Calculated properties

| Compound | Space group | Case | Method | Result |
|---|---|---|---|---|
| YAl2N3 | Cmc21 | at 600 K | DFT-r2SCAN | lattice thermal conductivity 8.6 W/m-K; κ_lat without phonon-isotope scattering 8.6 W/m-K; polycrystalline lattice thermal conductivity (100 nm grain size) 5.5 W/m-K; phononic thermal diffusivity 2.9 mm²/s; isochoric heat capacity Cv 2.98 MJ/(m³ K); mode-heat-capacity-weighted average anharmonic linewidth as a percentage of frequency 1.7 |
| tetragonal Ag5PO4Se | P4/nmm | - | HSE06 with spin–orbit coupling | intrinsic σ/τ along the a axis at 900 K 0.0021 ×10¹⁸ per Ω m s; intrinsic electrical conductivity in the c direction divided by the relaxation time at 900 K 0.0013 ×10¹⁸ per Ω m s |